First-principles data

crystal & case & method & ground-state QTAIM charge of Cl [e] & final-state Bader charge of Cl, including the core-hole charge [e] & change in adsorbate Bader electron population from the ground state to the core-hole state (overestimates electron transfer) \\
\hline
clean Cu(111) & Cl atom (bonded to Hf) of intact adsorbed HfCl4, areal coverage of 1.14 per square nanometer & r²SCAN on r²SCAN+rVV10 geometries & -0.61 & 0.03 & 0.67 \\